First-principles data

Task: estimate the rev-vdW-DF2 result for FeNbS4 [P2/m].
Answer: density of states within about 0.2 eV of the Fermi energy 0.548 states/eV per atom, spin polarisation of the electronic states near the Fermi level -46.36 % and highest spin magnetic moment among all atomic sites 0.899 μB

Task: estimate the PBEsol result for trigonal MoW2Ta2N5 [P3m1, trigonal] (+1.6% equibiaxial strain in (0001)) (remark: doubtful: the k-mesh, or the interpolation on it, may be too coarse).
Answer: density of states within about 0.2 eV of the Fermi energy 0.401 states/eV per atom

Task: estimate the PBEsol result for tetragonal Ni2Pt3Co5 [P4/mmm, tetragonal].
Answer: density of states within about 0.2 eV of the Fermi energy 1.310 states/eV per atom, spin polarisation of the electronic states near the Fermi level -71.09 % and highest spin magnetic moment among all atomic sites 1.785 μB

Q: What does PBEsol give for hexagonal MoPtSi [P-62m, hexagonal] (at 3 gigapascals)?
A: The density of states within about 0.2 eV of the Fermi energy is 0.595 states/eV per atom.

Q: What does vdW-DF-C09 give for monoclinic B2NAs [C2/m, monoclinic] (-2% equibiaxial strain in (001)) (remark: doubtful)?
A: The density of states within about 0.2 eV of the Fermi energy is 0.118 states/eV per atom.

Task: estimate the LDA result for TaTi2VSi4 [Pmm2] (at 4 GPa).
Answer: density of states within about 0.2 eV of the Fermi energy 0.584 states/eV per atom

Task: estimate the LDA result for orthorhombic AlB3N3As [Pmm2, orthorhombic].
Answer: density of states within about 0.2 eV of the Fermi energy 0.113 states/eV per atom

Q: What does rSCAN give for TiMoSi4 [F222] (+2% uniaxial strain along [100])?
A: The density of states within about 0.2 eV of the Fermi energy is 0.343 states/eV per atom.

Task: estimate the PBE result for orthorhombic W2Nb [Fmmm, orthorhombic] (+1.6% equibiaxial strain in (001)).
Answer: density of states within about 0.2 eV of the Fermi energy 0.471 states/eV per atom, mean magnitude of the group velocity on the Fermi surface 7.485 10⁵ m/s, energy relative to the unstrained structure 9.910 meV/atom and mean in-plane normal stress in the tension-positive convention 5.821 GPa

Q: What does PBE give for tetragonal sodium indate (NaInO2) [P4mm, tetragonal] (remark: doubtful)?
A: The density of states within about 0.2 eV of the Fermi energy is 0.132 states/eV per atom.

Q: What does LDA give for trigonal Ti3Al3C4 [P3m1, trigonal] (in the Hf3Ti3C4 lattice)?
A: The density of states within about 0.2 eV of the Fermi energy is 0.597 states/eV per atom.

Experiment gives Pr2CuO4 (I4/mmm) an ordered moment of 0.4 μB (for Cu, neutron scattering).
Task: estimate the LAK result for T′-phase praseodymium cuprate.
Answer: density of states within about 0.2 eV of the Fermi energy 0.391 states/eV per atom, spin polarisation of the electronic states near the Fermi level 80.76 % and highest spin magnetic moment among all atomic sites 1.715 μB

Q: What does AM05 give for tetragonal cupric oxide (CuO) [P42/mmc, tetragonal]?
A: The density of states within about 0.2 eV of the Fermi energy is 0.560 states/eV per atom and the mean magnitude of the group velocity on the Fermi surface is 2.955 10⁵ m/s.

Task: estimate the PBE result for hexagonal Pd4GeTi [P-6m2, hexagonal] (in the Pd4GeSn lattice).
Answer: density of states within about 0.2 eV of the Fermi energy 0.768 states/eV per atom

Q: What does revPBE give for orthorhombic Ni3Pd2RuSi3 [Amm2, orthorhombic]?
A: The density of states within about 0.2 eV of the Fermi energy is 0.510 states/eV per atom.

Task: estimate the PBEsol result for VCrB7C [Pm] (+0.75% biaxial strain in the (001) plane).
Answer: density of states within about 0.2 eV of the Fermi energy 0.123 states/eV per atom, energy relative to the unstrained structure 1.692 meV/atom and mean in-plane normal stress in the tension-positive convention 4.784 GPa

Q: What does PBE give for Pt2Ni2GeSi3 [Pm]?
A: The density of states within about 0.2 eV of the Fermi energy is 0.315 states/eV per atom.

Q: What does LDA give for trigonal MoNb2ZrN4 [P3m1, trigonal]?
A: The density of states within about 0.2 eV of the Fermi energy is 0.324 states/eV per atom.

Q: What does PW91 give for rhombohedral SnCSi6 [R3m, rhombohedral]?
A: The density of states within about 0.2 eV of the Fermi energy is 0.085 states/eV per atom.

Task: estimate the RPBE result for WGeSi [Cmcm] (+2% biaxial strain in the (010) plane) (remark: doubtful).
Answer: density of states within about 0.2 eV of the Fermi energy 0.156 states/eV per atom

Q: What does PBE+D3(BJ) give for hexagonal WPF [P-6m2, hexagonal]?
A: The density of states within about 0.2 eV of the Fermi energy is 0.911 states/eV per atom.

Q: What does PBE give for cubic AuTlCs2Br6 [Fm-3m, cubic] (in the Cs2TlBiBr6 lattice)?
A: The density of states within about 0.2 eV of the Fermi energy is 0.608 states/eV per atom.

Q: What does r²SCAN give for monoclinic Cu3AgCo2 [Pm, monoclinic] (in the Pt2AgCu3 lattice)?
A: The density of states within about 0.2 eV of the Fermi energy is 0.502 states/eV per atom, the spin polarisation of the electronic states near the Fermi level is -43.75 % and the highest spin magnetic moment among all atomic sites is 2.047 μB.

Q: What does PBEsol give for cubic SnAg2Mn [Fm-3m, cubic] (in the MnRh2Sn lattice)?
A: The density of states within about 0.2 eV of the Fermi energy is 0.384 states/eV per atom, the mean magnitude of the group velocity on the Fermi surface is 6.446 10⁵ m/s, the spin polarisation of the electronic states near the Fermi level is -35.98 % and the highest spin magnetic moment among all atomic sites is 3.545 μB.

Task: estimate the LDA result for marcasite-type cobalt diantimonide.
Answer: density of states within about 0.2 eV of the Fermi energy 0.318 states/eV per atom

Task: estimate the PBE result for rhombohedral CuAl [R-3m, rhombohedral] (uniaxial strain ∥ [0001]: +2.4%, transverse dimensions constant).
Answer: density of states within about 0.2 eV of the Fermi energy 0.307 states/eV per atom and mean magnitude of the group velocity on the Fermi surface 9.410 10⁵ m/s

Q: What does vdW-DF give for tetragonal ordered Hf0.5Ti0.5N [P4/mmm, tetragonal] (sheared by +1.2% between the [100] and [001] axes)?
A: The density of states within about 0.2 eV of the Fermi energy is 0.445 states/eV per atom, the mean magnitude of the group velocity on the Fermi surface is 6.852 10⁵ m/s, the energy relative to the unstrained structure is 0.604 meV/atom and the σ_shear is 1.509 GPa.

Task: estimate the PBEsol result for a sheet of WTaSe4.
Answer: density of states within about 0.2 eV of the Fermi energy 0.551 states/eV per atom

Task: estimate the r²SCAN result for β-tin.
Answer: density of states within about 0.2 eV of the Fermi energy 0.445 states/eV per atom, mean magnitude of the group velocity on the Fermi surface 13.34 10⁵ m/s and energy difference ΔE relative to the diamond-type (A4) structure 117.9 meV/atom

Task: estimate the r²SCAN result for cubic TaBaO3 [Pm-3m, cubic] (in the BaPaO3 lattice).
Answer: density of states within about 0.2 eV of the Fermi energy 0.361 states/eV per atom

Q: What does optB88-vdW give for trigonal Ge2SeCTe5 [P3m1, trigonal] (remark: doubtful)?
A: The density of states within about 0.2 eV of the Fermi energy is 0.189 states/eV per atom.

Q: What does LDA give for beta-nickel monoaluminide (-1% uniaxial deformation along [111])?
A: The density of states within about 0.2 eV of the Fermi energy is 0.393 states/eV per atom, the mean magnitude of the group velocity on the Fermi surface is 7.270 10⁵ m/s, the energy relative to the unstrained structure is 1.298 meV/atom and the uniaxial stress σ (positive in tension) is -3.719 GPa.